Ba<sub>2</sub>CaB<sub>2</sub>Se<sub>3</sub>S<sub>3</sub> in P1, No. 1
functional: r2SCAN
excess enthalpy over a mechanical mixture of C2/m Ba<sub>2</sub>CaB<sub>2</sub>S<sub>6</sub> and C2/m Ba<sub>2</sub>CaB<sub>2</sub>Se<sub>6</sub>: 3.857 meV/atom

Ba<sub>2</sub>CaB<sub>2</sub>Se<sub>5</sub>S in P1, No. 1
functional: r2SCAN-L
remark: doubtful: it includes the strain energy of another functional's geometry
excess enthalpy over a mechanical mixture of C2/m Ba<sub>2</sub>CaB<sub>2</sub>S<sub>6</sub> and C2/m Ba<sub>2</sub>CaB<sub>2</sub>Se<sub>6</sub>: 1.743 meV/atom